{"compound": "Hf2WTiC4", "space_group": "R3m", "method": "DFT-r2SCAN", "density of states within about 0.4 eV of the Fermi level [states/eV per atom]": 0.231}
{"compound": "Sc3Ni2Ga", "space_group": "P4/mmm", "method": "DFT-HSE06", "density of states within about 0.4 eV of the Fermi level [states/eV per atom]": 0.487}
{"compound": "enargite-type Cu3SbS4", "method": "DFT (LDA)", "density of states within about 0.4 eV of the Fermi level [states/eV per atom]": 0.296}
{"compound": "HfTaN", "space_group": "P4/nmm", "system": "Bi incorporated on the Ta sublattice, 1 in every 8 substituted", "method": "DFT-HSE06", "density of states within about 0.4 eV of the Fermi level [states/eV per atom]": 0.401}
{"compound": "Sr3Mg2Au4Ga2", "space_group": "P-3m1", "system": "neutral Au monovacancy (4-fold site), 33 atoms per supercell", "method": "WC", "density of states within about 0.4 eV of the Fermi level [states/eV per atom]": 0.532}
{"compound": "V6SiC3", "space_group": "P21/m", "system": "Bi incorporated on the Si sublattice, 1 in every 4 substituted", "method": "DFT (LDA)", "density of states within about 0.4 eV of the Fermi level [states/eV per atom]": 0.690}
{"compound": "A15 Nb3Pt", "space_group": "Pm-3n", "system": "V substituting for Pt, 1 in 8", "method": "DFT-r2SCAN", "density of states within about 0.4 eV of the Fermi level [states/eV per atom]": 0.938}
{"compound": "NbRuGe", "space_group": "P-6m2", "method": "vdW-DF-cx", "density of states within about 0.4 eV of the Fermi level [states/eV per atom]": 0.549}
{"compound": "Nb3WS8", "space_group": "Cm", "system": "neutral B interstitial, 36 atoms per supercell", "method": "rVV10", "density of states within about 0.4 eV of the Fermi level [states/eV per atom]": 0.390}
{"compound": "Sr5Ge2Si", "space_group": "I4/mcm", "system": "neutral Ge vacancy, 32-atom cell", "method": "optB88-vdW", "density of states within about 0.4 eV of the Fermi level [states/eV per atom]": 0.423}
{"compound": "Y2Pd3ZnSi4", "space_group": "P-4m2", "method": "mTASK", "density of states within about 0.4 eV of the Fermi level [states/eV per atom]": 0.272}
{"compound": "HfTa2TiO8", "space_group": "Cm", "method": "DFT-PBEsol", "density of states within about 0.4 eV of the Fermi level [states/eV per atom]": 0.275}
{"compound": "Cu6GaO8", "space_group": "I4/mmm", "method": "DFT-r2SCAN", "density of states within about 0.4 eV of the Fermi level [states/eV per atom]": 0.430}
{"compound": "Co2Ni3PtSi6", "space_group": "Pm", "method": "rSCAN", "density of states within about 0.4 eV of the Fermi level [states/eV per atom]": 0.255}
{"compound": "L12 NbIr3", "system": "Cr incorporated on the Ir sublattice, 1 in every 24 substituted", "method": "HSEsol", "density of states within about 0.4 eV of the Fermi level [states/eV per atom]": 0.250, "spin polarisation near the Fermi level [%]": -2.47, "net spin moment of the cell [μB]": 2.996, "largest spin moment on one atom [μB]": 3.095}
{"compound": "Mg4La2AuAg", "space_group": "Amm2", "system": "Sn incorporated on the Mg sublattice (next to 2 Ag, 1 Au, 5 La and 4 Mg), 1 in every 16 substituted", "method": "DFT-HSE06", "density of states within about 0.4 eV of the Fermi level [states/eV per atom]": 0.516}
{"compound": "TiNbGaC", "space_group": "P-6m2", "method": "optB88-vdW", "density of states within about 0.4 eV of the Fermi level [states/eV per atom]": 0.336}
{"compound": "infinite-layer SrCuO2", "method": "MVS", "density of states within about 0.4 eV of the Fermi level [states/eV per atom]": 0.216}
{"compound": "C15 TiCo2", "space_group": "Fd-3m", "system": "Cu substituting for Co, 1 in 16", "method": "SOGGA", "density of states within about 0.4 eV of the Fermi level [states/eV per atom]": 1.372}
{"compound": "NiCu5Al2", "space_group": "P4/mmm", "system": "neutral Cu antisite on the Al site (next to 8 Cu and 4 Ni), 32 atoms per supercell", "method": "DFT-HSE06", "density of states within about 0.4 eV of the Fermi level [states/eV per atom]": 0.274}
{"compound": "ScRuNiSi2", "space_group": "I-4m2", "system": "neutral Ni monovacancy, 25 atoms per supercell", "method": "DFT-HSE06", "density of states within about 0.4 eV of the Fermi level [states/eV per atom]": 0.345}
{"compound": "FePt2Ni", "space_group": "P4/mmm", "system": "In incorporated on the Ni sublattice, 1 in every 8 substituted", "method": "DFT-PBEsol", "density of states within about 0.4 eV of the Fermi level [states/eV per atom]": 0.954, "spin polarisation near the Fermi level [%]": -56.98, "largest spin moment on one atom [μB]": 3.177}
{"compound": "Ta5Rh", "space_group": "Cmmm", "system": "neutral Ta vacancy (next to 4 Rh and 4 Ta), 36-atom cell", "method": "HISS", "density of states within about 0.4 eV of the Fermi level [states/eV per atom]": 0.660}
{"compound": "Nb2Ti3C5", "space_group": "C2/m", "method": "r2SCAN+SOC", "density of states within about 0.4 eV of the Fermi level [states/eV per atom]": 0.273}
{"compound": "ScTaCr4", "space_group": "F-43m", "method": "mBEEF", "density of states within about 0.4 eV of the Fermi level [states/eV per atom]": 0.657}
{"compound": "W3RhB3", "space_group": "Cmcm", "system": "neutral B interstitial, 42-atom cell", "method": "DFT-PBEsol", "density of states within about 0.4 eV of the Fermi level [states/eV per atom]": 0.391}
{"compound": "Hf2TiC3", "space_group": "P-3m1", "system": "Si incorporated on the C sublattice (site 3 of 4), 1 in every 24 substituted", "method": "DFT-r2SCAN", "density of states within about 0.4 eV of the Fermi level [states/eV per atom]": 0.153}
{"compound": "Zr2TaMoC4", "space_group": "P1", "method": "HSE03+SOC", "density of states within about 0.4 eV of the Fermi level [states/eV per atom]": 0.314}
{"compound": "MgCu2O3", "space_group": "Pmmn", "system": "F incorporated on the O sublattice (4-fold site), 1 in every 24 substituted", "method": "DFT-PBEsol", "density of states within about 0.4 eV of the Fermi level [states/eV per atom]": 0.377}
{"compound": "NbWS4", "space_group": "P1", "method": "optB88-vdW", "density of states within about 0.4 eV of the Fermi level [states/eV per atom]": 0.473}
{"compound": "La8Ge5Te", "space_group": "I-4", "system": "Pb incorporated on the Ge sublattice (site 1 of 2), 1 in every 10 substituted", "method": "revTPSS", "density of states within about 0.4 eV of the Fermi level [states/eV per atom]": 0.734}
{"compound": "Sn3Ge2", "space_group": "Cm", "method": "HSE03", "density of states within about 0.4 eV of the Fermi level [states/eV per atom]": 0.393}